First-principles data

Task: estimate the HSE result for a neutral missing S atom (v_{S}) in Cu₃TeS₃F (space group #160) (32-atom cell, from the pure elements) (remark: doubtful: it includes the strain energy of another functional's geometry).
Answer: formation enthalpy 1.45 eV

Q: What does PET-OMat-S (machine-learned potential) give for Zr₂VMnGe₂ (space group #115)?
A: The volume per atom is 16.6 Å³/atom.

Task: estimate the HSE result for AgHg₂AlSe₄(100) (space group #121) (9.0 Å film).
Answer: calculated energy band gap 2.03 eV

Task: estimate the GGA-PBEsol result for Y₂Cu₂Ga (space group #65).
Answer: calculated energy band gap 0.00 eV

Task: estimate the GGA-PBEsol result for Hf₃Au₅(110) (space group #123) (12.4 Å film).
Answer: near-Fermi-level density of states (DOS, window half-width ≈ 0.2 eV) 0.577 states/eV per atom

Q: What does r²SCAN+D3(BJ) give for alpha-NaVO₃(001) (11.1 Å film)?
A: The surface formation energy is 0.70 J/m².

Task: estimate the HSE result for a neutral P vacancy (site 3 of 3) in Ga7AlP6As2 (space group Cmm2) (32-atom cell) (remark: doubtful).
Answer: net μ_spin per cell 0.000 μB and highest spin magnetic moment among all atomic sites 0.000 μB

Task: estimate the r²SCAN result for B₄AsP₃ (space group #215).
Answer: bulk modulus B0 163 GPa

Q: What does PBEsol+DMFT give for a Br-on-Se substitution (Br_{Se}) (next to 2 Au and 1 Mn) in MnAuSe₄ (space group #10) (25% Br)?
A: The maximum long-time d-shell magnetic moment in the paramagnetic phase is 2.450 μB and the largest equal-time local magnetic moment of any d shell is 2.852 μB.

Q: What does r²SCAN give for Tc₂P₃ (space group #12)?
A: The minimum interatomic distance is 2.236 Å.

Q: What does r²SCAN+SOC give for Ta₂IrAl₃ (space group #194)?
A: The near-Fermi-level density of states (DOS, window half-width ≈ 0.4 eV) is 0.497 states/eV per atom.

Q: What does r²SCAN give for Rh₂Ga₂Ge(101̄0) (space group #164) (14.3 Å film)?
A: The near-Fermi-level density of states (DOS, window half-width ≈ 0.2 eV) is 0.497 states/eV per atom.

Q: What does r²SCAN give for the (010) surface of Ge2SeTe (space group Cm) (4.0 Å film)?
A: The surface formation energy is 0.23 J/m².

Task: estimate the GGA-PBEsol result for a neutral missing O atom (v_{O}) in CdGeTeO₆ (space group #149) (27-atom cell, from the pure elements).
Answer: formation enthalpy 2.58 eV

Task: estimate the SCAN result for Ti₂NiSi₂ (space group #127).
Answer: near-Fermi-level density of states (DOS, window half-width ≈ 0.4 eV) 0.536 states/eV per atom

Task: estimate the HISS result for TiMnTe₈ (space group #89) (remark: doubtful: it relaxed to a cell whose proportions differ from the given one's by over 8%).
Answer: near-Fermi-level density of states (DOS, window half-width ≈ 0.4 eV) 0.279 states/eV per atom, spin polarisation near the Fermi level 18.63 % and highest spin magnetic moment among all atomic sites 4.648 μB